formula & symmetry & case & method & remark & result & experimental value \\
\hline
Y4In2O & I4/mmm, No. 139 & neutral yttrium on the indium site (YIn), 35-atom cell, from the pure elements & LDA & doubtful: it includes the strain energy of another functional's geometry & formation energy E_f 2.81 eV & - \\
HfTa2Nb2C5 & C2/m & (010) surface, 9.0 Å film & r2SCAN+SOC & - & D(E) averaged from about 0.2 eV below to about 0.2 eV above EF 0.287 states/eV per atom & - \\
Ca3BPO3 & P6_3/mmc, No. 194 & aluminum-for-boron substitution (AlB), 1 in 6 & r2SCAN+rVV10 & - & calculated maximum bandgap in the neighbourhood of the Fermi energy 2.567 eV; calculated gap between the highest occupied and lowest unoccupied levels 2.567 eV & - \\
Pb3S2Se(001) surface & Immm, No. 71 & 12.7 Å film & SG4 & - & calculated E_gap 1.03 eV & - \\
LuScO2(11-20) surface & R-3m, No. 166 & 6.9 Å film & r2SCAN+rVV10 & - & calculated E_gap 0.00 eV & - \\
Sn3Si11C2 & P3m1 & P substituting for Si (site 10 of 11), 2.27% P & r2SCAN & - & average of the 4 shortest interatomic distances from the doping site 2.429 Å & - \\
Ti2CrIr & P4/mmm, No. 123 & silver-for-iridium substitution (AgIr), 1 in 8 & r2SCAN & doubtful: the cells may be in different spin or electronic states, so their differences needn't come from the stated change & lattice constant a 4.368 Å; cell length c 3.062 Å; average of the 8 shortest interatomic distances from the doping site 2.711 Å; relative change in volume per atom 2.743 % & - \\
Ga2Al2P3Sb & Pm & B substituting for Ga (next to 3 P and 1 Sb), 1 in 8 & GW (G0W0 from r2SCAN) & - & calculated maximum bandgap in the neighbourhood of the Fermi energy 0.936 eV; calculated gap between the highest occupied and lowest unoccupied levels 0.936 eV & - \\
LiLuS2 & I4_1/amd, No. 141 & - & PBEsol & - & lattice constant a 5.279 Å; cell length c 10.79 Å; theoretical density 5.433 g/cm3; average nearest-neighbour interatomic distance 2.640 Å; Lu–neighbour distance averaged over the 6 closest atoms 2.641 Å & - \\
Y2Pd6PS7 & R3, No. 146 & far pair & optB88-vdW & doubtful: it includes the strain energy of another functional's geometry & energy change ΔE on forming the pair from isolated defects 0.004 eV & - \\
FrCs2NbO4 & I-42m, No. 121 & - & mBJ & doubtful & directionally averaged hole effective mass (harmonic mean) 5.491 m₀ & - \\
GeS2 & I-42d, No. 122 & bismuth-for-sulfur substitution (BiS), 1 in 20 & DD-r2SCANH & - & calculated maximum bandgap in the neighbourhood of the Fermi energy 2.123 eV; calculated gap between the highest occupied and lowest unoccupied levels 2.123 eV; total spin magnetic moment of the cell 1 μB; maximum local spin moment 0.384 μB & undoped GeS2 (amorphous): optical gap 3.15 eV \\
Ir7SbSi10 & Cm, No. 8 & close pair & r2SCAN & doubtful: the reference from which the result counts may be unsound & energy change ΔE on forming the pair from isolated defects -0.804 eV & - \\
InAu2SnBi & C2/m & - & r2SCAN & - & volume per atom 25.3 Å3/atom & - \\
Ca2IrNi4Sb3 & C222 & - & r2SCAN & - & lattice constant a 5.929 Å; b 5.935 Å; cell length c 10.46 Å & - \\
Hf5TaRu6 & Immm, No. 71 & neutral tantalum on the hafnium site (TaHf) (site 1 of 3), 24-atom cell, from the pure elements & HSE06 & doubtful: it includes the strain energy of another functional's geometry & formation energy E_f 1.29 eV & - \\
PtPdNi2(11-20) surface & R-3m, No. 166 & 5.3 Å film & EAM (force field) & - & surface formation energy 2.17 J m⁻² & - \\
Mg3RhCu2 & - & (110) film, about 9 Å thick, with Zn for the outermost Mg & HSEsol & - & vacuum work function 4.42 eV & - \\
TaW3Mo4 & Immm, No. 71 & - & r2SCAN & - & D(E) averaged from about 0.2 eV below to about 0.2 eV above EF 0.454 states/eV per atom & - \\
ordered SnS0.5SeTe0.5 & C2/m, No. 12 & chlorine-for-tellurium substitution (ClTe), 1 in 4 & r2SCAN & - & lattice constant a 13.15 Å; b 7.780 Å; cell length c 7.714 Å; average of the 3 shortest interatomic distances from the doping site 2.852 Å; relative change in volume per atom -1.561 % & - \\
TiSn4S9Se & Cm, No. 8 & sheet, 1 layer & HSE06+D3(BJ) & - & electron affinity χ 5.53 eV & - \\
Zr2Zn3(110) surface & Fdd2, No. 43 & 7.7 Å film & HSE06 & - & D(E) averaged from about 0.2 eV below to about 0.2 eV above EF 0.659 states/eV per atom & - \\
ordered W0.5Mo0.5Si0.5Ge1.5 & Cm, No. 8 & neutral tungsten vacancy (VW), 36-atom cell & r2SCAN & - & D(E) averaged from about 0.4 eV below to about 0.4 eV above EF 0.169 states/eV per atom & - \\
ordered W0.4Mo0.6S0.4Se1.6 & Cm, No. 8 & sheet, 1 layer & HSE12s & - & electron affinity χ 3.87 eV & - \\
Ca2Pd2Ag & Immm & (100) surface, 4.5 Å film & r2SCAN & - & average nearest-neighbour interatomic distance 2.718 Å; film thickness t from the outermost nuclear positions 3.015 Å; separation of the closest pair of atoms 2.623 Å & - \\
Au7Ag6 & R-3m & (10-11) surface, 13.9 Å film & r2SCAN & doubtful: the k-mesh, or the interpolation on it, may be too coarse & D(E) averaged from about 0.2 eV below to about 0.2 eV above EF 0.253 states/eV per atom & - \\
RbLi2F3(100) surface & I4/mmm, No. 139 & 3.9 Å film & PET-MAD-S 1.6 (machine-learned potential) & - & surface formation energy 0.49 J m⁻² & - \\
Mg2Au9(001) surface & C2/m, No. 12 & 12.4 Å film & PBEsol & - & surface formation energy 1.29 J m⁻² & - \\
CaYC4 & P4/nmm, No. 129 & - & PBEsol & - & D(E) averaged from about 0.4 eV below to about 0.4 eV above EF 0.186 states/eV per atom & - \\
RbMg4Sb3 & R-3m & neutral Mg vacancy (4-fold site), 32-atom cell, from the pure elements & MACE-MPA-0+D3(BJ) (machine-learned potential) & - & formation energy E_f 1.09 eV & - \\
Ba3Sr2Pd & Immm, No. 71 & - & r2SCAN & - & lattice constant a 4.494 Å; b 6.342 Å; cell length c 22.50 Å; theoretical density 3.591 g/cm3; average nearest-neighbour interatomic distance 3.579 Å; separation of the closest pair of atoms 3.158 Å & - \\
TiTa2VC3 & R3m, No. 160 & - & r2SCAN & doubtful: the average over energy may be far from the value at the Fermi level itself, and can even change the other way & D(E) averaged from about 0.4 eV below to about 0.4 eV above EF 0.527 states/eV per atom & - \\